| Crystal | Space group | Case | Functional | Remark | Result |
|---|---|---|---|---|---|
| W(110)-supported Mo5 cluster | - | unreacted with the surface | PBEsol | the same calculation in r2SCAN+rVV10 missed its lab check | energy of the heaped or upright form less the flat-lying form 1.79 eV |
| hydroxylated β-Ga2O3(010) surface (5.8 terminal OH nm⁻², 5.8 bridging OH nm⁻²) | - | reaction O-GaMe2* + H2O → O-GaMe(OH)* + CH4 (co-reactant's ligand exchange; following O-H* + GaMe3 → O-GaMe2* + CH4; the grafted Ga is bonded to one O and one OH of the surface), 1.37 nm² cell | transition-state theory on ωB97M-V//r²SCAN+rVV10 | r2SCAN+rVV10 missed its lab check on barriers | log₁₀ of the first-order rate constant for reaction from the adsorbed state, in s⁻¹, at 300 °C 4.9; log₁₀ of the first-order rate constant for reaction from the adsorbed state, in s⁻¹, at 400 °C 6.0 |
| amorphous 1:2:1 indium-gallium-zinc oxide | - | O atom (of a hydroxyl; neighbours Ga at 2.07 Å (which has 5 O), In at 2.23 Å (6 O), In at 2.25 Å (5 O); H at 0.978 Å; 0.98 Å from the defect) at interstitial H (charge +1; as a hydroxyl; nearest metals Ga at 2.5 Å, In at 2.7 Å, Zn at 2.7 Å, In at 2.9 Å and Ga at 2.9 Å), 1 eV broadening, energy scale calibrated to ZnO's measured peak | r²SCAN with a full core hole | not checked against measurements; a learned potential made the glass | σ_peak (O K-edge absorption, 1st of 3 peaks) 1.25 Mb; oxygen K-edge photoabsorption cross section at peak 2 of 3 1.14 Mb; σ_peak (O K-edge XAS, peak 3 of 3) 0.48 Mb |
| clean Si(100)-p(2×2) with buckled dimers | - | C atom (bonded to H, C and S, and to Si of the surface; one of 2 alike) of intact adsorbed thiophene, coverage 0.85 per nm² | r²SCAN ΔSCF on r²SCAN+rVV10 geometries | not checked against measurements | core-level C 1s binding-energy shift (relative to C bonded to H, C and S in gaseous thiophene) -1.09 eV; initial-state part of the C 1s shift (relative to C bonded to H, C and S in gaseous thiophene) 1.12 eV; final-state (screening) part of the C 1s shift (relative to C bonded to H, C and S in gaseous thiophene) -2.21 eV |
| Co_Cu substitution at the (112)[1-10] STGB in θ-CuAl2 | - | 1.21 solute atoms per nm² | PBEsol + Landauer transport | the same calculation in r2SCAN missed its lab check on pure metals' clean boundaries; may include another fault beside the boundary; a lower structure may exist; may not be converged | solute contribution to the specific grain boundary resistance 0.061 fΩ m²; areal resistance 0.577 fΩ m²; mean electron reflectivity 37.2 %; conductance per area from the Landauer formula 0.6450 ×10¹⁵ S/m² |
| alpha-MoSi2 | I4/mmm | Si on Mo's site | RPBE | not checked against measurements | algebraically smallest eigenvalue of P_ij, the elastic dipole tensor (positive if the crystal expands) -1.3 eV; P_2, elastic dipole tensor eigenvalue with P_1 ≤ P_2 ≤ P_3 (positive for expansion) 5.6 eV; highest principal component of the elastic dipole tensor, P_max (positive for expansion of the host) 11.4 eV |
| aqueous cleavage of the Si-C bond of Si(OH)3-C≡CH (a cluster model of a low-k film, as made or after a plasma) by HF2⁻ | - | 3 further explicit waters, etchant at 1 mol/L, associative path | ωB97M-V/SMD//B3LYP-D4 | this method missed its lab check | electronic energy ΔE of the product complex referenced to the free reactants -125.8 kJ/mol |
| amorphous Si3N4 with 4.3 NH2 and 4.3 NH per nm² | - | reaction NH2* + MeSH → SMe* + NH3 (MeSH = methanethiol), 1.16 nm² cell | ωB97M-V//r²SCAN+rVV10 | not checked against measurements; its edge-sharing tetrahedra may be unusually reactive; one patch of a glass that a learned potential made; the slab has a lower form | final-state energy with products adsorbed, relative to reactants at infinite separation -0.60 eV; net reaction energy with reactants and products at infinite separation -0.03 eV; product desorption energy 0.57 eV |
| dissociative ionization of gaseous Co(SiCl3)(CO)2 by electron impact to give Co(SiCl3)(CO) + CO⁺ + 2 e⁻ | - | - | ωB97M-V//ωB97X-D3(BJ) | not checked against measurements; a ground state's spin is unsure | 0 K thermochemical threshold energy 14.99 eV |
| hydrogenated amorphous silicon carbonitride (a-SiCN:H, 21 at.% H, Si46N32C26H28 cell) | - | reaction Si-C + NH3 → Si-NH2 + H-C of one molecule with one Si-C bond, at one 1.88 Å bond picked as typical, with the attacked Si bonded to 2 N and 2 C, and the leaving C to 1 H and 3 Si at angles of 109°, 114° and 116° to the bond, at the transition state | r²SCAN+rVV10 | the glass is a bond-switching model | wavenumber of the imaginary mode with the remaining glass immobilised 1322 cm^-1; Si(attacked)–C(leaving) distance 2.27 Å; distance of the molecule's nitrogen atom from the attacked silicon atom 1.85 Å; separation between the incoming molecule's N and the transferred H 1.32 Å; distance d(C–H) between the leaving and transferred atoms 1.36 Å |
| dissociation of ZrCl2I into ZrCl2 and I in the gas phase | - | - | PBE0-D3(BJ)//ωB97X-D3(BJ) | not checked against measurements | energy required to break the bond at T = 0 K 3.77 eV |
| Pt(111) at a terrace loading of 3.7 O/nm² | - | etch step *PtO + *O → PtO2(g) (the Pt is an adatom, and takes O from the terrace), 1.07 nm² cell | r²SCAN+rVV10 | not checked against measurements; a structure isn't fully relaxed; its electronic state is in doubt | desorption energy of the gaseous product from its lowest adsorbed form found 3.02 eV |